First-principles data

Calculations on BiRhTe (space group P213) with r2SCAN+rVV10 yield a lattice thermal conductivity κ_a at 300 K from r2SCAN BTE calculations of 10.92 W/m·K, a b-axis lattice thermal conductivity at 300 K from the Boltzmann transport equation with r2SCAN of 10.92 W/m·K, a lattice thermal conductivity along the c axis at 300 K (BTE, r2SCAN) of 10.92 W/m·K, a phonon MFP at 50% of cumulative κ_L at 300 K from the Boltzmann transport equation with r2SCAN of 133.3 nm, an isotope-pure κ_ph at T = 300 K, averaged over directions (BTE, r2SCAN) of 11.07 W/m·K and a four-phonon scattering rate of heat-carrying phonons normalized to their total rate at 300 K (Boltzmann equation, r2SCAN functional) of 3.4 %.
With spin-polarised G0W0 from r2SCAN (with r2SCAN+U's spin-orbit coupling added), we obtain for CuMnVO4 (space group Cmcm) (start: r²SCAN) a G0W0 quasiparticle band gap including spin-orbit coupling (r2SCAN starting point) of 1.90 eV, an exchange splitting of the conduction band edge from G0W0 on top of r2SCAN including spin-orbit coupling of 0.00 eV and a position of the lowest empty d state relative to the CBM from r²SCAN-based G₀W₀ with spin-orbit coupling of 0.00 eV.
Calculations on Li2Pt2Sn (space group P-3m1) with r2SCAN+rVV10 yield an E_form of -0.47 eV/atom.
Calculations on AgBSe2 (space group C2) with r2SCAN+rVV10 yield a volume per atom of 18.7 Å³/atom.